First-principles data

DFT (PBEsol) gives interstitial fluorine in a monoclinic HfO$_{2}$(010) stack between Pt(111) electrodes (1.9 Å from the electrode's outer plane at interface 1, 9.4×10¹³ per cm²) (remark: one site in one model) a number of Bader electrons that the electrode gains from the defect of -0.53 and a Bader charge of the F atom of -0.74 e. HSE06 + Boltzmann transport with a constant mean free path gives Hf3Au2Al (space group Fd-3m) (r2SCAN structure) (remark: not checked against measurements) a transverse orbital magnetoresistance Δρ/ρ (averaged over three axes, with field times mean free path at 100 T nm) of 6.6 %, a transverse orbital magnetoresistance Δρ/ρ (averaged over three axes, with field times mean free path at 1000 T nm) of 150 %, a longitudinal orbital magnetoresistance Δρ/ρ (averaged over three axes, with field times mean free path at 100 T nm) of 2.8 % and a longitudinal orbital magnetoresistance Δρ/ρ (averaged over three axes, with field times mean free path at 1000 T nm) of 25 %. PBEsol (partly with r2SCAN force constants) + T-matrix predicts that the point defect F$_{\mathrm{O}}$ in ZnInGaO$_{4}$ (space group R3m) (ordered model, (1 Ga + 3 Zn)-coordinated O site, charge +1) (remark: not checked against measurements; the defect's scattering is probably a little low; a weak resonance can come from the cell's size; the real, disordered material conducts heat much less well) has a resonant phonon-scattering frequency of 2.0 THz. r2SCAN-D4/SMD//B3LYP-D4 predicts that HF$_{2}$⁻ attack on the germanium model cluster Ge(GeH$_{3}$)F$_{2}$-H in water with cleavage of the Ge–H bond (3 further explicit waters, etchant at 1 mol/L, associative path) (remark: this method missed its lab check; in ωB97M-V/SMD it lies below a neighboring minimum, so is no barrier from that side) has a Gibbs energy of the second transition state relative to the separated reactants (Ge-F forms and 2 H transfers, 25 °C) of 42.7 kJ/mol. scalar-relativistic Hartree-Fock predicts that a neutral Mn atom interacting with a neutral I atom in vacuum (lowest electronic state found, head-on collision, by centre-of-mass energy) (remark: not checked against measurements) has a distance of closest approach (at 1 eV) of 2.046 Å, a distance of closest approach (at 3 eV) of 1.945 Å, a distance of closest approach (at 10 eV) of 1.729 Å, a distance of closest approach (at 30 eV) of 1.452 Å, a distance of closest approach (at 100 eV) of 1.143 Å and a distance of closest approach (at 300 eV) of 0.877 Å. r2SCAN+rVV10 gives HCl adsorbed on chlorinated α-Al2O3(0001), with 5.1 terminal Cl and 5.1 bridging OH per nm² (coverage 0.73 per nm², intact) a shortest hydrogen bond (Cl-H···Cl, from the adsorbate's H to the acceptor) of 2.10 Å and a largest change in Cl-H bond length on adsorption of 0.027 Å. r2SCAN on r2SCAN+rVV10 geometries gives the reaction Si-CH3 + H2O → Si-OH + CH4 of one molecule with one Si-CH3 bond in amorphous hydrogenated silicon carbide (a-SiC:H) containing 42 at.% hydrogen (Si$_{40}$C$_{44}$H$_{60}$ model) (at one 1.88 Å bond picked as typical, with the attacked Si bonded to 1 H and 3 C, and the leaving C to 3 H and 1 Si at angles of 109°, 111° and 115° to the bond) (remark: not checked against measurements; the glass is a bond-switching model) an energy of the molecule beside the bond before it reacts (relative to the free gas and the empty glass) of 0.21 eV. rev-vdW-DF2 gives the reaction TiCpCl2* → TiCpCl* + Cl* on Al-terminated Al3Ti(110) (remark: this method missed its lab check) an activation barrier from the adsorbed reactant of 0.30 eV. DFT (r2SCAN) gives an O atom (neighbours Ga at 1.84 Å (which has 3 O), Zn at 1.96 Å (4 O), In at 2.07 Å (6 O); 3.0 Å from the defect) at an O vacancy (charge 0; the missing O was bonded to 1 Ga and 2 Zn; nearest metals Zn at 1.5 Å, Ga at 1.6 Å, Zn at 1.8 Å, Zn at 3.4 Å and In at 3.6 Å) in amorphous In-Ga-Zn oxide (In:Ga:Zn = 1:1:4) (remark: such values missed their lab check; a learned potential made the glass) a quadrupole coupling C_Q of ¹⁷O of 5.45 MHz and a field-gradient asymmetry η of 0.50. DFT (r2SCAN) predicts that an O atom (bonded to 2 In and 1 Zn; 3.21 Å from the defect) at an O vacancy (charge +2; the missing O was bonded to 3 In; nearest metals In at 2.6 Å, In at 2.6 Å, In at 2.7 Å, In at 3.1 Å and In at 3.5 Å) in amorphous In-Ga-Zn oxide (In:Ga:Zn = 3:1:1) (remark: such values missed their lab check; a learned potential made the glass) has a quadrupole coupling C_Q of ¹⁷O of 4.20 MHz and a field-gradient asymmetry η of 0.32. a mean-field microkinetic model on rev-vdW-DF2 (worse than guessing on published processes) gives thermal ALD of CuAl2 on Al-terminated θ-CuAl2(001) from Cu(P(CH3)3)(acac), then Al(CH3CH(CH2)CH3)3 (doses: 10 Pa for 2 s then 100 Pa for 10 s, with 5 s purges, acac: acetylacetonate) (remark: this model missed its lab check; the precursor already loosens a ligand as it lands; the model has no sink for the precursor's carbon, so any that stays limits growth; saturation is unsure, as dense layers rebuild the surface; no growth of CuAl2, with solid Al2O3 favoured; that may be false, as this functional puts deposition too far uphill; the co-reactant alone keeps depositing its own metal) a net Al growth per cycle (100 °C) of 0.00 atoms/nm² and a net Cu growth per cycle (100 °C) of 0.00 atoms/nm². r2SCAN-D4//ωB97X-D3(BJ) predicts that the gas-phase dissociative ionization e⁻ + Ir(iPr-amd)(CO) → Ir(iPr-amd)⁺ + CO + 2 e⁻ (iPr-amd: N,N'-diisopropylacetamidinato) (remark: not checked against measurements) has a thermochemical threshold energy at 0 K of 9.26 eV. CCSD(T)//ωB97X-D3(BJ) predicts that the gas-phase DEA reaction GeH$_{2}$F + e⁻ → GeH$_{2}$ + F⁻ (remark: not checked against measurements) has a thermochemical threshold energy at 0 K of 0.85 eV. PBEsol + non-self-consistent spin-orbit coupling on rescaled r2SCAN geometries predicts that a free-standing 0.67 nm thick (110) film of Mo (space group Im-3m) (3 atomic layers, 300 K, current along [001]) (remark: not checked against measurements) has a ballistic conductance per width of 12.7 G₀/nm, a ballistic conductance per cross-sectional area of 1.48 ×10¹⁵ S/m², a ratio to the bulk's ballistic conductance per area of 1.14 and a ratio to the bulk's conductivity (at the same constant relaxation time) of 0.922. rev-vdW-DF2 predicts that CN(ads) on δ-Ni$_{2}$Si(100), Ni termination, axes chosen so that b < a < c (1.05 nm² cell) (remark: not checked against measurements; the surface itself rearranges; at best metastable in rev-vdW-DF2; may be far too high, as forms that rebuild the surface were set aside) has a mean formation energy per adsorbate (11.5 per nm², against CH4(g), NH3(g) and H2(g)) of 3.17 eV. rev-vdW-DF2 on r2SCAN+rVV10 geometries predicts that the reaction Si-O + H2O → Si-OH + H-O of one molecule with one Si-O bond in SiO$_{2}$ (amorphous) (at one 1.63 Å bond picked as typical, with the attacked Si bonded to 4 O, and the leaving O to 2 Si at an angle of 142° to the bond) (remark: not checked against measurements; a learned potential made the glass) has an energy of the molecule beside the bond before it reacts (relative to the free gas and the empty glass) of -0.37 eV.